Calculated properties

substitutional vanadium on an iridium site in a-Ir$_{45}$Ta$_{55}$, mean over sites by r²SCAN (remark: this method missed its lab check; a learned potential made the glass; some hops end in hardly any well; only 2 sites gave a value; sites were chosen for an easy hop of the host's atom) → relative activation energy for vacancy hopping vs Ir (barrier difference less binding) 0.07 eV
thermal ALD of NiSi with an allylcyclopentadienylnickel half-cycle followed by a SiH$_4$ half-cycle on Ni/Si-terminated NiSi(010), axis setting b < a < c, doses: 10 Pa for 2 s then 100 Pa for 10 s, with 5 s purges by a mean-field microkinetic model on rev-vdW-DF2 (worse than guessing on published processes) (remark: this model missed its lab check; growth from the precursor alone may be false; the precursor already loosens a ligand as it lands; the model has no sink for the precursor's carbon, so any that stays limits growth; saturation is unsure, as dense layers rebuild the surface; no growth of NiSi, with solid SiC favoured; that may be false, as this functional puts deposition too far uphill; not yet steady; a gap in growth may be false, as a full layer can jam in the model) → net Ni loading per cycle at T = 300 °C 0.13 atoms/nm², net Si loading per cycle at T = 300 °C 0.27 atoms/nm²
reaction Ru(cod)(CO)3* → Ru(cyclo[CCH2CH2CHCHCH2CH2CH])(CO)3* + H* on Ru(0001) precovered with 10.1 H per nm², 1.59 nm² cell, cod: 1,5-cyclooctadiene by optB88-vdW//rev-vdW-DF2 (remark: the same calculation in rev-vdW-DF2 missed its lab check on clean surfaces' barriers; the barrier may be far too high, as the path may not begin at the reactant's lowest pose; the search may have missed a lower arrangement of the layer; only an estimate, as no saddle converged) → transition-state energy referenced to the vapour-phase reactant -2.70 eV, change in apparent activation energy relative to the clean surface, both measured from the gas phase 0.73 eV
Pt(CH$_3$)$_2$(CO)$_2$* → Pt(CH$_3$)(CO)$_2$* + CH$_3$* on Pt(111) by rev-vdW-DF2 (remark: this method missed its lab check) → E$_a$ from the adsorbed reactant 0.73 eV, transition-state energy referenced to the vapour-phase reactant -2.01 eV
interstitial C in the subsurface of Sc-terminated ScSi(010), axes c < a < b, 1.7 C atoms/nm², most stable site up to 2.15 Å deep by RPBE on rescaled rev-vdW-DF2 geometries (remark: the same calculation in rev-vdW-DF2 missed its lab check on pure metals; a host atom moved far off its site) → absorption energy (C referenced to gas-phase CH$_4$ − 2 H$_2$, negative = exothermic) 2.36 eV, ΔE relative to on-surface C -0.43 eV
oxygen interstitial (O_i) in a-In-Ga-Zn-O with In:Ga:Zn = 5:1:3 by DD-PBE0 (remark: a learned potential made the glass; not checked against measurements; it may sooner change its charge at most sites; a lower hop is often missed) → standard deviation over sites of the lowest single-hop barrier (charge -2, the spare oxide ion moves on) 0.20 eV, standard deviation over sites of the lowest single-hop barrier (charge 0, the O-O bond passes to another pair of O) 0.27 eV
S-segregated Ru(0001)/TaN(0001) coincidence interface, with TaN in the WC prototype and Ta-terminated, one solute atom per 1.01 nm², matched at 16:13 surface cells, rotated by 13.9°, TaN strained by 2.2% and 2.2% by RPBE (remark: not checked against measurements; an idealized interface, with no sites tried inside the TaN) → E$_{seg}$,min (from a bulk Ru substitutional site, negative if bound) -1.65 eV
amorphous ternary oxide containing indium and zinc in a mole ratio of 1 to 5, H atom (neighbours Zn at 1.62 Å (which has 3 O), Zn at 1.87 Å (4 O), Zn at 2.05 Å (4 O); nearest O at 2.69 and 2.72 Å) at interstitial H (charge -1; as H on metal; nearest metals Zn at 1.6 Å, Zn at 1.9 Å, Zn at 2.1 Å, Zn at 3.0 Å and Zn at 3.1 Å) by r²SCAN (remark: such values missed their lab check, which had only other elements; a learned potential made the glass; usually not the lowest form at this charge) → ²H quadrupole coupling C_Q (eQV_zz/h) 0.057 MHz, quadrupole asymmetry parameter η 0.56
wurtzite aluminum nitride in P6$_3$mc, substitutional boron on the aluminum site next to a native nitrogen interstitial, charge +2, spin 1/2, about Cs symmetry, nucleus: N with 1 N at 1.41 Å and 3 Al at 1.94 to 2.21 Å, 1.41 Å from the atom with the most spin by HSE06 → p contribution to the site's PAW-sphere spin magnetisation 0.073 electrons
(11$\bar{2}$2) twin boundary of WC-structure TaN doped with Cu on an interstitial site, most stable interstitial site, one solute atom per 0.84 nm² by r²SCAN (remark: not checked against measurements) → segregation energy referenced to an interstitial site in bulk TaN (negative values favor segregation) -7.62 eV
(101)-oriented alpha-cristobalite SiO$_2$ with a silanol number of 4.9 OH/nm2 (all single silanols), reaction O-Ti(OtBu)3* + H2O → O-Ti(OH)(OtBu)2* + tBuOH (co-reactant's ligand exchange; following O-H* + Ti(OtBu)4 → O-Ti(OtBu)3* + tBuOH; the grafted Ti is bonded to one O of the surface), 1.63 nm² cell by HSE06-D3(BJ)//r²SCAN+rVV10 → energy of the slab's lowest unoccupied state relative to the vacuum level after reaction and removal of any gas-phase product -1.80 eV
adsorbate-free Co(0001), C atom (bonded to 3 H and Ga; one of 2 alike) of intact adsorbed GaMe3, coverage 1.19 per nm² by r²SCAN ΔSCF on r²SCAN+rVV10 geometries (remark: not checked against measurements; at best metastable, as a reacted form is lower) → C 1s CLS (ref.: C bonded to 3 H and Ga in GaMe3 gas, WF of adsorbate-free surface added) -1.71 eV, initial-state part of the C 1s shift (relative to C bonded to 3 H and Ga in gaseous GaMe3, after adding the adsorbate-free surface's work function) 0.74 eV, final-state (screening) part of the C 1s shift (relative to C bonded to 3 H and Ga in gaseous GaMe3, after adding the adsorbate-free surface's work function) -2.45 eV
Ge/Ti co-substituted Pca2₁ ZrO$_2$ (Ge on 3.12% of cation sites, Ti on 3.12% of cation sites), stress-free, one quasi-random Zr30GeTiO64 cell, uniform polarization reversal with oxygen crossing the cation planes, through Pbcm by r²SCAN+rVV10 (remark: this method missed its lab check; real films switch at far lower fields) → intrinsic coercive field from the maximum slope of the switching path, forward 14.5 MV/cm, intrinsic coercive field for backward switching, from the steepest slope of the energy path 14.6 MV/cm
InGaZnO$_4$ in the amorphous state, O atom (bonded to 2 In and 1 Ga; 2.90 Å from the defect) at an O vacancy (charge +2; the missing O was bonded to 1 In, 1 Ga and 2 Zn; nearest metals Zn at 1.9 Å, Ga at 2.0 Å, Zn at 2.4 Å, In at 2.5 Å and Ga at 3.2 Å) by HSE06 on r²SCAN geometries (remark: such values missed their lab check; a learned potential made the glass) → ¹⁷O quadrupole coupling constant (C_Q) 6.28 MHz
Pd$_2$Al$_3$(10$\bar{1}$0) slab in P$\bar{3}$m1, D513 structure, 18.2 Å slab, cut between atomic planes 1.22 Å apart, with Al outermost on one side and Pd and Al on the other, reconstructed in a cell of 5.16 × 8.43 Å, on the side cut with Pd and Al outermost, for the Al atom 0.99 Å below the outermost atom by r²SCAN → q$_{Bader}$ 1.76 e, shortest Al-Pd interatomic distance 2.514 Å
cubic SrTiO3 (Pm-3m) with Mo on 3.7% of the Ti sites (6.2×10²⁰ cm⁻³), periodic array of neutral dopants, at the undoped r2SCAN lattice, site symmetry 4/mmm, no spin-orbit coupling by LAK on r²SCAN geometries (remark: not checked against measurements; another form is close in energy, and other methods may prefer it) → supercell magnetic moment per dopant atom 2 μ_B, local magnetic moment of Mo 1.33 μ_B, mag. moment on the atoms bonded to Mo 0.05 μ_B